Computed values

RPBE gives copper occupying aluminum sites at a Σ7 (321)/[-111] symmetrical tilt boundary in RuAl with the CsCl structure (segregant areal density 1.0 nm^-2) (remark: not checked against measurements) an energy of segregation from the same kind of site in bulk RuAl to the most stable site (negative if bound) of -0.41 eV.